{"compound": "low-density a-InGaZnO4 (ρ = 5.53 g/cm³)", "system": "O atom (bonded to 1 Ga and 3 Zn; 3.12 Å from the defect) at interstitial H (charge -1; as a hydroxyl; nearest metals Zn at 2.4 Å, Zn at 2.5 Å, Zn at 2.7 Å, In at 3.2 Å and Ga at 3.3 Å)", "method": "HSE06 on r2SCAN geometries", "remark": "such values missed their lab check; a learned potential made the glass; it may ionize in a larger cell; metals trap two of the electrons, and in HSE06 such forms are almost never as stable as charge +1; includes a lasting rearrangement of the glass", "quadrupole coupling C_Q of ¹⁷O [MHz]": 2.22}